Simulation summary

Crystal & System & Theory & Remark & Result \\
\hline
amorphous phase of InGaZnO$_4$ (270 K/ps quench) & Ga atom (bonded to 4 O; 3.78 Å from the defect) at an O vacancy holding one H (charge +1; as H on metal; the missing O was bonded to 2 In, 1 Ga and 1 Zn; nearest metals Ga at 1.8 Å, In at 2.2 Å, In at 2.3 Å, Zn at 2.4 Å and In at 3.6 Å) & HSE06 on r2SCAN geometries & such values missed their lab check; a learned potential made the glass & quadrupole interaction constant C_Q of the ⁷¹Ga nucleus 12.8 MHz \\
the gas-phase dissociation InMe(OH)⁻ → InMe + OH⁻ & - & ωB97M-V//ωB97X-D3(BJ) & not checked against measurements & dissociation energy D_0 2.38 eV \\